Calculated properties

r²SCAN gives the (110) Ag<sub>4</sub>Au<sub>5</sub>Ge surface (space group P4/mmm, #123) (8.2 Å film) a DOS within ~0.2 eV of E<sub>F</sub> of 0.322 states/eV per atom. HSE06 gives the (001) Ge<sub>2</sub>Rh<sub>4</sub>Y surface (space group P4<sub>2</sub>/mnm, #136) (3.8 Å film) a work function Φ of 4.49 eV. PET-OMat-S (machine-learned potential) predicts that the (11-20) surface of Au2Cu3InSn6 (space group R-3) (7.5 Å film) has a surface energy per unit area of 0.50 J m⁻². HSE06 gives Ca<sub>2</sub>Mg<sub>9</sub>Sr (space group R-3m, #166) a DOS within ~0.4 eV of E<sub>F</sub> of 0.508 states/eV per atom. r²SCAN predicts that a Cu atom occupying a Sn lattice site in BaCrF<sub>8</sub>Sn<sub>2</sub> (space group P-1, #2) (1 in 6) has a net spin magnetisation per cell of 11 μ_B and a maximum local spin moment of 3.135 μ_B. r²SCAN gives a neutral Ag vacancy defect in Ag<sub>2</sub>Au<sub>9</sub>Sn (space group P4/mmm, #123) (24-atom cell) an average displacement of first-nearest-neighbor atoms away from the defect site of -0.048 Å and a maximum host-atom displacement of 0.076 Å. r²SCAN gives Cu substituting for Fe in Ba2FeWO6 (space group Fm-3m) (1 in 4) (remark: doubtful: the run may have ended in a false, metastable or unconverged electronic or spin state) a DOS within ~0.4 eV of E<sub>F</sub> of 0.230 states/eV per atom and a spin polarisation near the Fermi level of -91.82 %. r²SCAN+SOC predicts that the (11-20) C<sub>2</sub>Ta<sub>2</sub>V surface (space group R-3m, #166) (7.7 Å film) has a work function Φ of 3.56 eV. PBEsol predicts that the (0001) Co<sub>4</sub>Fe surface (space group R-3m, #166) (12.0 Å film) has a magnetization M of 1.95 Bohr magnetons per atom. r²SCAN gives Zr4CoNi (space group Cmme) a V/N of 18.3 Å3/atom. r²SCAN+rVV10 gives a neutral Al vacancy defect (site 1 of 2) in Al<sub>6</sub>As<sub>7</sub>Ga (space group R3, #146) (56-atom cell) a net spin magnetisation per cell of 3 μ_B and a maximum local spin moment of 0.329 μ_B. LDA predicts that a Bi atom occupying a Si lattice site in Si<sub>2</sub>Ta (space group P3<sub>1</sub>12, #151) (1 in 18) has a DOS within ~0.4 eV of E<sub>F</sub> of 0.311 states/eV per atom. LDA gives neutral Ga on the Ca site in Ca<sub>2</sub>Ga<sub>7</sub>Zn (space group P-4m2, #115) (30-atom cell, from the pure elements) (remark: doubtful: it includes the strain energy of another functional's geometry) an E<sub>f</sub> of 2.75 eV. PBEsol predicts that the (11-20) CuGaZr surface (space group P-6m2, #187) (4.1 Å film) has a work function Φ of 4.35 eV. PBEsol gives Al<sub>2</sub>W<sub>5</sub> (space group R-3m, #166) a DOS within ~0.4 eV of E<sub>F</sub> of 0.725 states/eV per atom. MGGAC predicts that a neutral Co-on-V antisite in ZrVCo4 (space group F-43m) (24-atom cell) has a DOS within ~0.4 eV of E<sub>F</sub> of 0.824 states/eV per atom, a spin polarisation near the Fermi level of -22.34 %, a net spin magnetisation per cell of 28.73 μ_B and a maximum local spin moment of 1.878 μ_B. PBEsol predicts that an O atom occupying a Ge lattice site (next to 3 Ge and 1 Sn) in Ge<sub>3</sub>Si<sub>4</sub>Sn<sub>5</sub> (space group P3m1, #156) (1 in 9) has a ΔE<sub>sub</sub> of -0.13 eV. GAM predicts that FeO<sub>6</sub>RuSr<sub>2</sub> (space group C2/m, #12) (remark: doubtful: the moment doesn't fit the electron count, so bands are partly filled on this k-mesh) has a maximum local spin moment of 3.927 μ_B. r²SCAN predicts that AuSn3Sb (space group P1) has a DOS within ~0.4 eV of E<sub>F</sub> of 0.424 states/eV per atom. HSE06 gives a Hg atom occupying a Cd lattice site (site 1 of 3) in Cd<sub>3</sub>Se<sub>2</sub>Te<sub>4</sub>Zn<sub>3</sub> (space group P3m1, #156) (1 in 12) a ΔE<sub>sub</sub> of 0.72 eV. PET-OMat-S (machine-learned potential) gives neutral Nb on the Ir site in IrNb<sub>8</sub> (space group Fmmm, #69) (36-atom cell, Nb-rich) an E<sub>f</sub> of -0.24 eV. HSE06 predicts that Fe<sub>4</sub>MnNi (space group Amm2, #38) has a computed electronic band gap of 0.00 eV. r²SCAN+SOC gives an Al atom occupying a Zn lattice site in CNi<sub>6</sub>Zn<sub>2</sub> (space group Fm-3m, #225) (1 in 8) a DOS within ~0.4 eV of E<sub>F</sub> of 0.359 states/eV per atom. HSE06 gives a neutral Zr vacancy defect in CoMgZr (space group Cmcm, #63) (36-atom cell) a DOS within ~0.4 eV of E<sub>F</sub> of 0.466 states/eV per atom, a spin polarisation near the Fermi level of -0.52 % and a maximum local spin moment of 1.747 μ_B. PBEsol+DMFT gives F<sub>3</sub>Pd (space group P321, #150) a highest long-lived on-site d-electron moment in the paramagnetic (PM) phase of 1.206 μ_B, a maximum equal-time d-shell moment of 1.577 μ_B and a quasiparticle mass renormalization of 3.599. PBEsol gives a Ta atom occupying a Zr lattice site in CaPd<sub>9</sub>Zr<sub>2</sub> (space group P4/mmm, #123) (1 in 4) a DOS within ~0.4 eV of E<sub>F</sub> of 0.358 states/eV per atom. PBEsol predicts that LaO<sub>2</sub>Te<sub>2</sub>Y (space group Aea2, #41) has a ΔH<sub>f</sub> of -2.38 eV/atom. HSE06 predicts that W substituting for Mo in Ta2MoPd (space group P4/mmm) (1 in 8) has a DOS within ~0.4 eV of E<sub>F</sub> of 0.649 states/eV per atom. WC predicts that the (110) RuTi<sub>3</sub> surface (space group P4/mmm, #123) (8.6 Å film) (remark: doubtful: it includes the strain energy of another functional's geometry) has a surface energy per unit area of 2.20 J m⁻². PBEsol+D3(BJ) predicts that the (11-20) ordered Ba<sub>0.5</sub>Sr<sub>0.5</sub>Au<sub>2</sub> surface (space group P6/mmm, #191) (4.8 Å film) has a DOS within ~0.2 eV of E<sub>F</sub> of 0.273 states/eV per atom. PBEsol predicts that Na<sub>2</sub>S<sub>3</sub>SeTa<sub>2</sub> (space group P3m1, #156) (remark: without LO-TO splitting) has a highest-frequency Γ mode without LO–TO splitting of 384 cm^-1. HSE06 gives CuRh<sub>3</sub> (space group I4/mmm, #139) a DOS within ~0.4 eV of E<sub>F</sub> of 0.745 states/eV per atom.